Computed values

formula & space group & case & method & result \\
\hline
Co-Ni-Cu compound CoNiCu$_6$ & R3m & (11-20)-oriented surface, d$_{slab}$ = 5.0 Å & DFT-PBEsol & density of electronic states g(E) within roughly 0.2 eV on either side of the Fermi level 0.699 states/eV per atom; spin polarization near the Fermi level -41.85 %; largest on-site spin moment 1.891 Bohr magnetons \\
rubidium gadolinium telluride (RbGdTe$_4$) & P4/nbm & (1 0 0)-oriented surface, d$_{slab}$ = 13.5 Å & DFT-r2SCAN & magnetic moment 1.17 μ_B/atom \\